Calculated properties

HfNb5Pd2 [Immm, No. 71]; SCAN+rVV10 (remark: doubtful: it includes the strain energy of another functional's geometry); formation energy per atom -0.15 eV atom⁻¹
AlO6Sc2Y [R3, No. 146]; MACE-MPA-0 (machine-learned potential); formation energy per atom -3.42 eV atom⁻¹
CaPb4S5 [Immm, No. 71]; DFT (LDA) (remark: doubtful: it includes the strain energy of another functional's geometry); formation energy per atom -0.94 eV atom⁻¹
AlAs7Ga5In [R3m, No. 160]; r2SCAN+D3(BJ) (remark: doubtful: it includes the strain energy of another functional's geometry); formation energy per atom -0.44 eV atom⁻¹
Ta4GeSiN2 [P-6m2]; N12; formation energy per atom -0.64 eV atom⁻¹
AlPtSr [P-62m, No. 189]; DFT-PBEsol; formation energy per atom -0.75 eV atom⁻¹
Pb4SeTe5Zn2 [P3m1, No. 156]; PET-OMat-S (machine-learned potential); formation energy per atom -0.34 eV atom⁻¹
NbTa4W5 [P4/mmm, No. 123]; MS1; formation energy per atom -0.10 eV atom⁻¹